r2SCAN+rVV10 gives hexagonal NbSe$_{8}$W$_{3}$ (P$\bar{6}$m2) ((0001) in-plane biaxial strain of +2%) a mean atomic volume of 21.7 Å³ per atom.

SevenNet-l3i5 (machine-learned potential) gives tetragonal CGeSn$_{2}$ (P$\bar{4}$m2) a ΔE$_{f}$ of 0.58 eV atom⁻¹.

GGA-PBEsol gives an atomically thin sheet of FGeH$_{6}$P a thickness between the outermost atoms of 3.390 Å and an a-axis length of 5.107 Å.

revTPSS predicts that HfVO4 (Pmc21) (remark: doubtful: it includes the strain energy of another functional's geometry) has a ΔE$_{f}$ of -2.74 eV atom⁻¹.

DFT-LDA gives monoclinic Cl$_{4}$CuSc (P2/m) (remark: doubtful) an average electron effective mass of 1.82 m0.

GW (G0W0@LDA) predicts that cubic Li$_{3}$Sb has a computed band-gap energy of 1.36 eV. Experimentally, it has a band gap of 1.25 eV (β).

DFT-LDA predicts that trigonal ordered Ge$_{0.5}$Sn$_{0.5}$HfC (P3m1) has a density of 8.941 g/cm^3, an average distance from each atom to its closest neighbor of 2.186 Å, an a-axis length of 3.441 Å, a unit cell dimension c of 10.37 Å and a first-shell ⟨d⟩ at the Hf site of 2.108 Å.

r2SCAN+rVV10 gives orthorhombic ordered Sn$_{0.5}$Si$_{0.5}$O$_{2}$ (Cmmm) ((010) in-plane biaxial strain of +1.5%) a mean atomic volume of 10.1 Å³ per atom.

PW91 predicts that trigonal HfN$_{3}$TiW (P3m1) has a DOS within ~0.2 eV of E$_{F}$ of 0.468 states/eV per atom.

GGA-PBE gives orthorhombic ordered Sr$_{0.75}$Ca$_{0.25}$Se (Cmmm) ((001) in-plane biaxial strain of -2.4%) an a-axis length of 8.585 Å, a unit-cell parameter b of 12.14 Å, a unit cell dimension c of 4.470 Å, a density of 4.411 g/cm^3, an average distance from each atom to its closest neighbor of 3.020 Å and a minimum first-shell coordination distance d$_{min}$ of Se of 2.975 Å.

GFN1-xTB (tight binding) predicts that AlB3N3P (P3m1) (at 1.5 GPa) has a DOS within ~0.2 eV of E$_{F}$ of 0.059 states/eV per atom.

MACE-MPA-0 (machine-learned potential) gives tetragonal ordered CsSn$_{0.5}$Ge$_{0.5}$Cl$_{3}$ (P4/mmm) a lowest zone-centre optic mode frequency (negative when imaginary) of -155.1 cm^-1.

LAK gives rhombohedral BiPtSb (R3) a DOS within ~0.4 eV of E$_{F}$ of 0.214 states/eV per atom.

GFN1-xTB (tight binding) gives tetragonal ordered In$_{0.5}$Ga$_{0.5}$N (P$\bar{4}$m2) ((001) in-plane biaxial strain of -1%) a mean atomic volume of 14.7 Å³ per atom.

DFT-LDA gives monoclinic ordered Ge$_{0.75}$Si$_{0.25}$ (C2/m) (+1% strain applied along the [001] axis) a mean atomic volume of 21.6 Å³ per atom.

r²SCAN gives tetragonal NbO$_{6}$SnSr$_{2}$ (P4/mmm) a density of 5.982 g/cm^3, an average distance from each atom to its closest neighbor of 2.197 Å, an a-axis length of 5.751 Å, a unit cell dimension c of 4.052 Å and a ⟨d$_{NN}$⟩ (Nb site, 6-fold coordination) of 2.030 Å.

GGA-PBEsol predicts that rhombohedral Ge$_{4}$PbSe$_{3}$Te$_{2}$ (R3m) ((0001) in-plane biaxial strain of +1.2%) has a hole effective mass m$_{h}$* harmonically averaged over directions of 0.124 m0, a strain energy per atom of 1.957 meV/atom and an average in-plane stress (σ$_{xx}$ + σ$_{yy}$)/2 (tensile > 0) of 1.100 GPa.

PBE+D3(BJ) gives HfPtS4 (C2/m) an average electron effective mass of 0.38 m0.

PBE+U gives monoclinic HgMnO$_{10}$V$_{3}$ (C2/m) a mean atomic volume of 14.0 Å³ per atom.

GGA-PBE predicts that monoclinic AlAs$_{4}$In$_{5}$P$_{2}$ (Pm) ((001) in-plane biaxial strain of -0.8%) has an a-axis length of 7.338 Å, a unit-cell parameter b of 4.222 Å, a unit cell dimension c of 10.49 Å, a density of 4.917 g/cm^3, an average distance from each atom to its closest neighbor of 2.563 Å and a minimum first-shell coordination distance d$_{min}$ of As of 2.485 Å.

GGA-PBEsol gives monoclinic ordered Hf$_{0.5}$Zr$_{0.5}$Si$_{0.75}$Ge$_{0.25}$ (Pm) ((001) in-plane biaxial strain of -2.4%) a mean atomic volume of 16.8 Å³ per atom.

PET-OMat-S (machine-learned potential) gives orthorhombic In$_{3}$P$_{2}$Sb (Imm2) a mean atomic volume of 29.5 Å³ per atom.

SevenNet-0+D3(BJ) (machine-learned potential) predicts that HfZrCl8 (P2) (remark: without LO-TO splitting) has an ω$_{max}$(Γ) of 360 cm^-1.

GGA-PBEsol gives SnO2 (P42/mnm) (on the lattice of TiO2) a lowest zone-centre optic mode frequency (negative when imaginary) of -176.5 cm^-1, an orientationally averaged electronic relative permittivity ε$_{r}$,∞ of 3.823, a n$_{avg}$ (long-wavelength limit, mean over directions) of 1.955 and an optical birefringence (extraordinary minus ordinary) of 0.048. Experimentally, unstrained SnO2 (cassiterite, P42/mnm) has a size of the birefringence of 0.098 (at 589 nm). Experimentally, unstrained SnO2 (rutile, P42/mnm) has an electronic permittivity of 3.92 (low temperature). Experimentally, unstrained SnO2 (tetragonal, P42/mnm) has a refractive index of 1.996 (at 589 nm).